rhombohedral RuPdSi₄(11-20) surface [R-3m] (4.0 Å film) was studied in PBE (remark: doubtful: it includes the strain energy of another functional's geometry), where its surface energy σ equals 1.03 J m⁻². Within r2SCAN, the (1 1 0) surface plane of hafnon (HfSiO₄) (9.4 Å film) (remark: doubtful: it includes the strain energy of another functional's geometry) is found to have a surface energy σ of 1.54 J m⁻². Within LDA, trigonal In₂GaP₂As(11-20) surface [P3m1] (8.2 Å film) (remark: doubtful: it includes the strain energy of another functional's geometry) is found to have a surface energy σ of 0.70 J m⁻². Within revPBE+D3(BJ), monoclinic Au₃CuSn₄(1 0 0) surface [C2/m] (5.4 Å film) (remark: doubtful: it includes the strain energy of another functional's geometry) is found to have a surface energy σ of 1.44 J m⁻². hexagonal CoFe(11-20) surface [P-6m2] (7.3 Å film) was studied in PBE (remark: doubtful: it includes the strain energy of another functional's geometry), where its surface energy σ equals 2.59 J m⁻². orthorhombic Nb₂W₃(0 1 0) surface [Fmmm] (4.5 Å film) was studied in PBE, where its surface energy σ equals 2.76 J m⁻². orthorhombic Ta₂O₅(0 1 0) surface [Cmmm] (19.7 Å film) was studied in MACE-MPA-0 (machine-learned potential), where its surface energy σ equals 0.69 J m⁻². orthorhombic GeC₃(1 0 0) surface [Imm2] (4.2 Å film) was studied in PBE (remark: doubtful: it includes the strain energy of another functional's geometry), where its surface energy σ equals 1.13 J m⁻². tetragonal Ni₃Fe(1 0 0) surface [I4/mmm] (3.5 Å film) was studied in PBE, where its surface energy σ equals 2.25 J m⁻². B1 RbF(0 0 1) surface (14.4 Å film) was studied in SCAN (remark: doubtful: it includes the strain energy of another functional's geometry), where its surface energy σ equals 0.20 J m⁻². Within LAK, tetragonal MgPbO₂(1 0 0) surface [P4/nmm] (8.0 Å film) (remark: doubtful: it includes the strain energy of another functional's geometry) is found to have a surface energy σ of 0.85 J m⁻². Within BLYP, the (110) surface of MnPtSb [F-43m] (4.4 Å film) (remark: doubtful: it includes the strain energy of another functional's geometry) is found to have a surface energy σ of 0.62 J m⁻². The (100) surface of FeCoB2 [Pmn21] (9.0 Å film) was studied in WC (remark: doubtful: it includes the strain energy of another functional's geometry), where its surface energy σ equals 3.46 J m⁻². cubic Ta(0 0 1) surface [Im-3m] (11.5 Å film) was studied in EAM (force field), where its surface energy σ equals 2.28 J m⁻². In the lab, Ta (Im-3m) shows a mean surface energy of 2.5 J/m² (solid at melting point). The (010) surface of CrF2 [P21/c] (4.6 Å film) was studied in PBE+U, where its surface energy σ equals 0.82 J m⁻². Within PBEsol, the (110) surface of Na4H3F [P4/mmm] (9.5 Å film) is found to have a surface energy σ of 0.24 J m⁻².